DFT results

## chalcopyrite ZnSnP₂
the try's gap plus its shift to 300 K, by r²SCAN's harmonic phonons, and in part a learned potential's expansion of a structure that it relaxed and DFT didn't results
band gap energy E_g at room temperature (phonons calculated with r2SCAN): 1.10 eV